[r²SCAN+rVV10] La5Ge2Te2 (#64): volume = 30.9 A^3/atom
[r²SCAN] WGe (#123): volume = 15.2 A^3/atom